compound; space group; theory; remark; result
orthorhombic Nb-Ni-Al compound Nb₂Ni₅Al; Pmmm; PET-OMat-S (machine-learned potential); doubtful: it relaxed to a cell whose proportions differ from the given one's by over 8%; "modulus of rigidity (Hill average) 36.64 GPa; aggregate Young's modulus Y (VRH) 103.0 GPa; VRH Poisson's ratio 0.406; v_L (polycrystal) 5.358 km/s; aggregate shear-wave velocity V_S 2.134 km/s; elastic Debye temperature θ_D 305.6 K"
HfZrRuNi; P4mm; SevenNet-l3i5 (machine-learned potential); -; "modulus of rigidity (Hill average) 30.87 GPa; aggregate Young's modulus Y (VRH) 87.34 GPa; second-order elastic constant C11 214.2 GPa; second-order elastic constant C12 146.3 GPa; second-order elastic constant C13 149.2 GPa; second-order elastic constant C33 217.0 GPa"